TaVC2 (P-6m2)
functional: r2SCAN
direction-averaged ρλ: 7.034 10⁻¹⁶ Ω m²
basal-plane ρλ: 5.625 10⁻¹⁶ Ω m²
c-axis resistivity–mean free path product: 14.09 10⁻¹⁶ Ω m²
Poisson's ratio from the Hill-averaged bulk and shear moduli: 0.326
polycrystalline longitudinal elastic wave velocity vl: 6.638 km/s
vt (polycrystal): 3.373 km/s

HfZrN2 (P-6m2)
functional: r2SCAN
direction-averaged ρλ: 14.12 10⁻¹⁶ Ω m²
basal-plane ρλ: 28.98 10⁻¹⁶ Ω m²
c-axis resistivity–mean free path product: 6.974 10⁻¹⁶ Ω m²
Poisson's ratio from the Hill-averaged bulk and shear moduli: 0.251
polycrystalline longitudinal elastic wave velocity vl: 6.779 km/s
vt (polycrystal): 3.910 km/s

Ta2RuCu (P4mm)
functional: PBEsol
direction-averaged ρλ: 14.50 10⁻¹⁶ Ω m²
basal-plane ρλ: 13.21 10⁻¹⁶ Ω m²
c-axis resistivity–mean free path product: 18.02 10⁻¹⁶ Ω m²
Poisson's ratio from the Hill-averaged bulk and shear moduli: 0.328
polycrystalline longitudinal elastic wave velocity vl: 4.979 km/s
vt (polycrystal): 2.520 km/s

SrCdGe (P-6m2)
functional: PBEsol
direction-averaged ρλ: 26.55 10⁻¹⁶ Ω m²
basal-plane ρλ: 26.95 10⁻¹⁶ Ω m²
c-axis resistivity–mean free path product: 25.80 10⁻¹⁶ Ω m²
Poisson's ratio from the Hill-averaged bulk and shear moduli: 0.244
polycrystalline longitudinal elastic wave velocity vl: 3.758 km/s
vt (polycrystal): 2.186 km/s

TiMoN2 (P-6m2)
functional: PBEsol
direction-averaged ρλ: 10.35 10⁻¹⁶ Ω m²
basal-plane ρλ: 9.223 10⁻¹⁶ Ω m²
c-axis resistivity–mean free path product: 13.69 10⁻¹⁶ Ω m²
Poisson's ratio from the Hill-averaged bulk and shear moduli: 0.275
polycrystalline longitudinal elastic wave velocity vl: 8.667 km/s
vt (polycrystal): 4.827 km/s

HfNbSi2 (R-3m)
functional: PBEsol
direction-averaged ρλ: 13.33 10⁻¹⁶ Ω m²
basal-plane ρλ: 11.88 10⁻¹⁶ Ω m²
c-axis resistivity–mean free path product: 17.66 10⁻¹⁶ Ω m²
Poisson's ratio from the Hill-averaged bulk and shear moduli: 0.322
polycrystalline longitudinal elastic wave velocity vl: 5.308 km/s
vt (polycrystal): 2.721 km/s

TiCuAl (I4mm)
functional: PBEsol
direction-averaged ρλ: 12.46 10⁻¹⁶ Ω m²
basal-plane ρλ: 13.42 10⁻¹⁶ Ω m²
c-axis resistivity–mean free path product: 10.89 10⁻¹⁶ Ω m²
Poisson's ratio from the Hill-averaged bulk and shear moduli: 0.281
polycrystalline longitudinal elastic wave velocity vl: 6.423 km/s
vt (polycrystal): 3.542 km/s

NiAgCu2 (P4/mmm)
functional: r2SCAN
direction-averaged ρλ: 9.180 10⁻¹⁶ Ω m²
basal-plane ρλ: 9.538 10⁻¹⁶ Ω m²
c-axis resistivity–mean free path product: 8.540 10⁻¹⁶ Ω m²
Poisson's ratio from the Hill-averaged bulk and shear moduli: 0.357
polycrystalline longitudinal elastic wave velocity vl: 4.796 km/s
vt (polycrystal): 2.263 km/s

TiWN (P3m1)
functional: r2SCAN
direction-averaged ρλ: 9.883 10⁻¹⁶ Ω m²
basal-plane ρλ: 10.30 10⁻¹⁶ Ω m²
c-axis resistivity–mean free path product: 9.144 10⁻¹⁶ Ω m²
Poisson's ratio from the Hill-averaged bulk and shear moduli: 0.283
polycrystalline longitudinal elastic wave velocity vl: 6.412 km/s
vt (polycrystal): 3.526 km/s

VGeSi (I4mm)
functional: PBEsol
direction-averaged ρλ: 12.26 10⁻¹⁶ Ω m²
basal-plane ρλ: 11.29 10⁻¹⁶ Ω m²
c-axis resistivity–mean free path product: 14.80 10⁻¹⁶ Ω m²
Poisson's ratio from the Hill-averaged bulk and shear moduli: 0.192
polycrystalline longitudinal elastic wave velocity vl: 7.296 km/s
vt (polycrystal): 4.505 km/s

InCu2Sb (P-6m2)
functional: PBEsol
direction-averaged ρλ: 11.09 10⁻¹⁶ Ω m²
basal-plane ρλ: 9.915 10⁻¹⁶ Ω m²
c-axis resistivity–mean free path product: 14.55 10⁻¹⁶ Ω m²
Poisson's ratio from the Hill-averaged bulk and shear moduli: 0.308
polycrystalline longitudinal elastic wave velocity vl: 4.226 km/s
vt (polycrystal): 2.225 km/s

TaNbW2 (P4/mmm)
functional: PBEsol
direction-averaged ρλ: 6.726 10⁻¹⁶ Ω m²
basal-plane ρλ: 6.770 10⁻¹⁶ Ω m²
c-axis resistivity–mean free path product: 6.641 10⁻¹⁶ Ω m²
Poisson's ratio from the Hill-averaged bulk and shear moduli: 0.353
polycrystalline longitudinal elastic wave velocity vl: 4.782 km/s
vt (polycrystal): 2.280 km/s

ZrWC2 (P-6m2)
functional: PBEsol
direction-averaged ρλ: 24.75 10⁻¹⁶ Ω m²
basal-plane ρλ: 36.31 10⁻¹⁶ Ω m²
c-axis resistivity–mean free path product: 15.12 10⁻¹⁶ Ω m²
Poisson's ratio from the Hill-averaged bulk and shear moduli: 0.276
polycrystalline longitudinal elastic wave velocity vl: 6.883 km/s
vt (polycrystal): 3.831 km/s

WVC2 (P-4m2)
functional: PBEsol
direction-averaged ρλ: 9.148 10⁻¹⁶ Ω m²
basal-plane ρλ: 8.996 10⁻¹⁶ Ω m²
c-axis resistivity–mean free path product: 9.468 10⁻¹⁶ Ω m²
Poisson's ratio from the Hill-averaged bulk and shear moduli: 0.390
polycrystalline longitudinal elastic wave velocity vl: 5.955 km/s
vt (polycrystal): 2.532 km/s

NiPtAl (I4mm)
functional: PBEsol
direction-averaged ρλ: 9.677 10⁻¹⁶ Ω m²
basal-plane ρλ: 9.642 10⁻¹⁶ Ω m²
c-axis resistivity–mean free path product: 9.748 10⁻¹⁶ Ω m²
Poisson's ratio from the Hill-averaged bulk and shear moduli: 0.340
polycrystalline longitudinal elastic wave velocity vl: 5.023 km/s
vt (polycrystal): 2.476 km/s

TiRhAl2 (P4/mmm)
functional: PBEsol
direction-averaged ρλ: 9.878 10⁻¹⁶ Ω m²
basal-plane ρλ: 8.587 10⁻¹⁶ Ω m²
c-axis resistivity–mean free path product: 14.13 10⁻¹⁶ Ω m²
Poisson's ratio from the Hill-averaged bulk and shear moduli: 0.307
polycrystalline longitudinal elastic wave velocity vl: 6.536 km/s
vt (polycrystal): 3.446 km/s

Mo2SbP (P-6m2)
functional: r2SCAN
direction-averaged ρλ: 10.93 10⁻¹⁶ Ω m²
basal-plane ρλ: 13.15 10⁻¹⁶ Ω m²
c-axis resistivity–mean free path product: 8.171 10⁻¹⁶ Ω m²
Poisson's ratio from the Hill-averaged bulk and shear moduli: 0.262
polycrystalline longitudinal elastic wave velocity vl: 6.184 km/s
vt (polycrystal): 3.512 km/s

NbRuRhCu (P4mm)
functional: PBEsol
direction-averaged ρλ: 14.77 10⁻¹⁶ Ω m²
basal-plane ρλ: 12.44 10⁻¹⁶ Ω m²
c-axis resistivity–mean free path product: 23.61 10⁻¹⁶ Ω m²
Poisson's ratio from the Hill-averaged bulk and shear moduli: 0.337
polycrystalline longitudinal elastic wave velocity vl: 5.840 km/s
vt (polycrystal): 2.897 km/s

WIr2Cu (P4/mmm)
functional: r2SCAN
direction-averaged ρλ: 6.117 10⁻¹⁶ Ω m²
basal-plane ρλ: 5.346 10⁻¹⁶ Ω m²
c-axis resistivity–mean free path product: 8.598 10⁻¹⁶ Ω m²
Poisson's ratio from the Hill-averaged bulk and shear moduli: 0.295
polycrystalline longitudinal elastic wave velocity vl: 4.956 km/s
vt (polycrystal): 2.672 km/s

HfNbSi (P3m1)
functional: PBEsol
direction-averaged ρλ: 12.26 10⁻¹⁶ Ω m²
basal-plane ρλ: 10.47 10⁻¹⁶ Ω m²
c-axis resistivity–mean free path product: 18.64 10⁻¹⁶ Ω m²
Poisson's ratio from the Hill-averaged bulk and shear moduli: 0.360
polycrystalline longitudinal elastic wave velocity vl: 4.614 km/s
vt (polycrystal): 2.159 km/s

NbTiN2 (P-6m2)
functional: PBEsol
direction-averaged ρλ: 10.88 10⁻¹⁶ Ω m²
basal-plane ρλ: 15.63 10⁻¹⁶ Ω m²
c-axis resistivity–mean free path product: 6.762 10⁻¹⁶ Ω m²
Poisson's ratio from the Hill-averaged bulk and shear moduli: 0.269
polycrystalline longitudinal elastic wave velocity vl: 8.761 km/s
vt (polycrystal): 4.923 km/s

HfNbC2 (P4/mmm), m/n superlattice, m = 1, n = 1
functional: PBEsol
direction-averaged ρλ: 9.994 10⁻¹⁶ Ω m²
basal-plane ρλ: 10.53 10⁻¹⁶ Ω m²
c-axis resistivity–mean free path product: 9.067 10⁻¹⁶ Ω m²
Poisson's ratio from the Hill-averaged bulk and shear moduli: 0.202
polycrystalline longitudinal elastic wave velocity vl: 7.318 km/s
vt (polycrystal): 4.474 km/s

TiNbMoAl (F-43m), fixed TiNbMoRu cell
functional: PBEsol
direction-averaged ρλ: 69.21 10⁻¹⁶ Ω m²
Poisson's ratio from the Hill-averaged bulk and shear moduli: 0.376
polycrystalline longitudinal elastic wave velocity vl: 6.342 km/s
vt (polycrystal): 2.826 km/s
elastic Debye temperature θD: 383.0 K

InCu2Sn (P-6m2)
functional: PBEsol
direction-averaged ρλ: 9.387 10⁻¹⁶ Ω m²
basal-plane ρλ: 8.650 10⁻¹⁶ Ω m²
c-axis resistivity–mean free path product: 11.32 10⁻¹⁶ Ω m²
Poisson's ratio from the Hill-averaged bulk and shear moduli: 0.338
polycrystalline longitudinal elastic wave velocity vl: 4.073 km/s
vt (polycrystal): 2.015 km/s